Simulation summary

otherwise H-covered Si(110), band of the symmetric Si-H stretch of SiH3 bonded to Si (one mode per cell) at the reacting site after the step SiH3Cl(g) → SiH3* + Cl* (at two bonded surface atoms (bare Si and bare Si)), 1.3 nm² cell / PBEsol (remark: not checked against measurements; the product may have lower forms; rough, from few k-points) / infrared intensity per cell, sum of the two in-plane polarizations 23 km/mol
low-cristobalite SiO₂(101) (single-silanol coverage: 4.9 nm⁻²), band of the bend of OH bonded to Si (the 3rd highest in wavenumber of 3 such; one mode per cell) at the reacting site after the step O-H* + SiMe2(NMe2)2 → O-SiMe2(NMe2)* + HNMe2, 1.6 nm² supercell / PBEsol (remark: not checked against measurements; the product may have lower forms; rough, from few k-points) / infrared intensity per cell, sum of the two in-plane polarizations 42 km/mol
β-Si3N4(0001) with 6.0 NH2 and 6.0 NH per nm², band of the Si-N stretch of NH2 bonded to Hf and Si (mixed with the motion of the slab's own bonds; 4 modes per cell) at the reacting site after the step N-H* + Hf(OMe)4 → N-Hf(OMe)3* + MeOH, 1.5 nm² cell / PBEsol (remark: not checked against measurements; the product may have lower forms) / surface-normal component of the infrared intensity per cell 160 km/mol
hydroxyl-covered monoclinic ZrO₂(1̄11) with 4.5 bridged OH groups per nm², band of the antisymmetric deformation of CH3 bonded to Si (6 modes per cell) at the reacting site after the step O-H* + SiMe3(NMe2) → O-SiMe3* + HNMe2, 1.3 nm² supercell / PBEsol (remark: not checked against measurements; the product may have lower forms; rough, from few k-points) / infrared intensity per cell, sum of the two in-plane polarizations 4.1 km/mol